r²SCAN+rVV10 gives amorphous Si oxynitride with 37% N (remark: a learned potential made the glass) a Cahill minimum lattice thermal conductivity at 300 K of 1.3 W/mK, a glass-limit thermal conductivity from Cahill's formula for T ≫ Θ_D of 1.7 W/mK, a P-wave velocity V_P of 7.67 km/s and a shear sound velocity of 4.50 km/s.
r²SCAN+rVV10 predicts that amorphous In0.61Zn0.24W0.15Ox (remark: a learned potential made the glass) has a Cahill minimum lattice thermal conductivity at 300 K of 0.85 W/mK, a glass-limit thermal conductivity from Cahill's formula for T ≫ Θ_D of 0.93 W/mK, a P-wave velocity V_P of 4.63 km/s and a shear sound velocity of 2.29 km/s.
r²SCAN+rVV10 gives amorphous hafnium aluminum oxynitride (Hf0.73Al0.27O0.932N0.622) (remark: a learned potential made the glass) a Cahill minimum lattice thermal conductivity at 300 K of 0.98 W/mK, a glass-limit thermal conductivity from Cahill's formula for T ≫ Θ_D of 1.1 W/mK, a P-wave velocity V_P of 5.15 km/s and a shear sound velocity of 2.72 km/s.
r²SCAN+rVV10 predicts that amorphous La0.49Hf0.31Al0.2Ox (remark: a learned potential made the glass) has a Cahill minimum lattice thermal conductivity at 300 K of 0.80 W/mK, a glass-limit thermal conductivity from Cahill's formula for T ≫ Θ_D of 0.87 W/mK, a P-wave velocity V_P of 4.63 km/s and a shear sound velocity of 2.33 km/s.
r²SCAN+rVV10 gives amorphous Si0.55K0.3Na0.15Ox (remark: a learned potential made the glass) a Cahill minimum lattice thermal conductivity at 300 K of 0.82 W/mK, a glass-limit thermal conductivity from Cahill's formula for T ≫ Θ_D of 0.90 W/mK, a P-wave velocity V_P of 4.74 km/s and a shear sound velocity of 2.71 km/s.
r²SCAN+rVV10 gives amorphous hafnium lanthanum silicon barium oxynitride (Hf0.58La0.28Si0.08Ba0.06O1.447N0.236) (remark: a learned potential made the glass) a Cahill minimum lattice thermal conductivity at 300 K of 0.78 W/mK, a glass-limit thermal conductivity from Cahill's formula for T ≫ Θ_D of 0.85 W/mK, a P-wave velocity V_P of 4.50 km/s and a shear sound velocity of 2.28 km/s.
r²SCAN+rVV10 gives amorphous Te0.43Si0.37Sb0.2 (remark: a learned potential made the glass; its conductivities tend to be high) a Cahill minimum lattice thermal conductivity at 300 K of 0.30 W/mK, a glass-limit thermal conductivity from Cahill's formula for T ≫ Θ_D of 0.31 W/mK, a P-wave velocity V_P of 2.64 km/s and a shear sound velocity of 1.47 km/s.
r²SCAN+rVV10 predicts that amorphous Ge0.49S0.37Se0.14 (remark: a learned potential made the glass; its conductivities tend to be high) has a Cahill minimum lattice thermal conductivity at 300 K of 0.43 W/mK, a glass-limit thermal conductivity from Cahill's formula for T ≫ Θ_D of 0.45 W/mK, a P-wave velocity V_P of 3.20 km/s and a shear sound velocity of 1.80 km/s.